DFT results

orthorhombic TiGaSi in Cmcm, #63, biaxially strained by +2.4% in the (001) plane / SevenNet-0 (machine-learned potential) (remark: without LO-TO splitting) / highest-frequency Γ mode without LO–TO splitting 332 cm⁻¹